First-principles data

With PBEsol, we obtain for In2GaAl2N5 [R3m] (+1.2% biaxial strain in the (0001) plane) a strain normal to the (0001) plane of -0.590 %.

With rev-vdW-DF2, we obtain for Ge2SbGaTe5 [P3m1] (+2.4% biaxial strain in the (0001) plane) a strain normal to the (0001) plane of -2.909 %.

With PBEsol, we obtain for ZrWTi2C4 [R-3m] (+3% biaxial strain in the (0001) plane) a strain normal to the (0001) plane of -1.910 %.

With r2SCAN, we obtain for wurtzite BP (+1% biaxial strain in the (0001) plane) a strain normal to the (0001) plane of -0.076 %.

Calculations on rhombohedral Sb₂Se₂Te [R-3m] (-2% biaxial strain in the (0001) plane) with PBE+D3(BJ) yield a strain normal to the (0001) plane of 2.182 %.

Calculations on trigonal SnSi₄C [P3m1] (+1.6% biaxial strain in the (0001) plane) with r2SCAN yield a strain normal to the (0001) plane of -0.607 %.

With PBEsol, we obtain for hexagonal MnTe [P6₃/mmc] (+2.4% biaxial strain in the (0001) plane) a strain normal to the (0001) plane of -1.903 %.

With rev-vdW-DF2, we obtain for Sn6S [P-31c] (-0.5% biaxial strain in the (0001) plane) a strain normal to the (0001) plane of 0.395 %.

With PBE+D3(BJ), we obtain for trigonal Sn₄GeS₅Se₅ [P3m1] (-4.5% biaxial strain in the (0001) plane) a strain normal to the (0001) plane of 3.931 %.

Calculations on trigonal Ge₂SbInTe₅ [P3m1] (+1.2% biaxial strain in the (0001) plane) with r²SCAN+rVV10 yield a strain normal to the (0001) plane of -1.561 %.

With PBEsol, we obtain for hexagonal NaLiS₂ [P6₃/mmc] (+3% biaxial strain in the (0001) plane) a strain normal to the (0001) plane of -1.423 %.

With rev-vdW-DF2, we obtain for MnBi2Se2Te2 [R3m] (-1% biaxial strain in the (0001) plane) a strain normal to the (0001) plane of 1.066 %.

With PBEsol, we obtain for trigonal Pb₃HfZr₂O₉ [P3m1] (-1.5% biaxial strain in the (0001) plane) a strain normal to the (0001) plane of 1.406 %.

Calculations on rhombohedral In₃Ga₂AsSb₄ [R3m] (-0.8% biaxial strain in the (0001) plane) with PBEsol yield a strain normal to the (0001) plane of 0.472 %.

Calculations on rhombohedral Hf₃Ti₄N₇ [R-3m] (+0.8% biaxial strain in the (0001) plane) with PBE yield a strain normal to the (0001) plane of -0.621 %.

Calculations on hexagonal CsMnI₃ [P6₃/mmc] (-2.4% biaxial strain in the (0001) plane) with r2SCAN yield a strain normal to the (0001) plane of 0.735 %.

Calculations on rhombohedral Nb₃Mo₃Al₂ [R32] (-1% biaxial strain in the (0001) plane) with PBEsol yield a strain normal to the (0001) plane of 0.956 %.

Calculations on rhombohedral Sc₂InAlO₆ [R3] (-1% biaxial strain in the (0001) plane) with r2SCAN yield a strain normal to the (0001) plane of 0.858 %.

Calculations on trigonal ZrReS₃Te [P3m1] (+1.2% biaxial strain in the (0001) plane) with PBE+D3(BJ) yield a strain normal to the (0001) plane of -0.528 %.

With PBEsol, we obtain for trigonal Ga₂NP [P3m1] (-1.5% biaxial strain in the (0001) plane) a strain normal to the (0001) plane of 0.841 %.

Calculations on hexagonal FeCo₇ [P-6m2] (+1.6% biaxial strain in the (0001) plane) with PBEsol yield a strain normal to the (0001) plane of -0.988 %.

Calculations on hexagonal Cr₃C₂N [P-62m] (+0.8% biaxial strain in the (0001) plane) with PBE (remark: doubtful) yield a strain normal to the (0001) plane of -0.324 %.

With PBE, we obtain for SnSi3C4 [P3m1] (+0.75% biaxial strain in the (0001) plane) a strain normal to the (0001) plane of -0.173 %.

Calculations on trigonal Cu₂ZrP₂ [P-3m1] (+1.6% biaxial strain in the (0001) plane) with PBEsol yield a strain normal to the (0001) plane of -1.196 %.

Calculations on HfZrN2 [P-6m2] (-1.5% biaxial strain in the (0001) plane) with PBE yield a strain normal to the (0001) plane of 0.697 %.

Calculations on CuPt-ordered InGaSb2 [R3m] (-1.6% biaxial strain in the (0001) plane) with PBE yield a strain normal to the (0001) plane of 0.832 %.

With PBE, we obtain for rhombohedral Ni₃SnPbS₂ [R-3m] (+2% biaxial strain in the (0001) plane) a strain normal to the (0001) plane of -2.139 %.

With PBEsol, we obtain for BeZnSeTe [P3m1] (-1.5% biaxial strain in the (0001) plane) a strain normal to the (0001) plane of 0.730 %.

Calculations on rhombohedral Sc₂Ge₃Te₆ [R3m] (-1% biaxial strain in the (0001) plane) with rev-vdW-DF2 yield a strain normal to the (0001) plane of 1.075 %.

Calculations on trigonal InAlN₂ [P3m1] (-2% biaxial strain in the (0001) plane) with PBE yield a strain normal to the (0001) plane of 1.238 %.

With PBEsol, we obtain for rhombohedral Pb₆PAs₃ [R-3m] (+1.5% biaxial strain in the (0001) plane) a strain normal to the (0001) plane of -1.915 %.

With PBE, we obtain for trigonal YScInN₃ [P-3m1] (+3% biaxial strain in the (0001) plane) a strain normal to the (0001) plane of -1.475 %.